Task: estimate the LDA on rescaled PBEsol geometries result for the B step (close-packed, with a triangular microfacet) on the (111) surface of Ni in Fm-3m (unreconstructed, one layer high, from the vicinal (553) surface with terraces 9.2 Å wide) (remark: the same calculation in r2SCAN+rVV10 missed its lab check).
Answer: step energy per repeat unit along the edge 446 meV and E_step per unit length 184.1 meV/Å

Q: What does RPBE on rescaled PBEsol geometries give for the [1-12]-oriented step edge on the (110) face of Rh in Fm-3m, #225 (obtained from the unreconstructed stepped (5 3 -1) surface with single-layer steps and 4.4 Å terraces) (remark: the same calculation in r2SCAN+rVV10 missed its lab check)?
A: The step energy per repeat unit along the edge is 262 meV and the E_step per unit length is 55.5 meV/Å.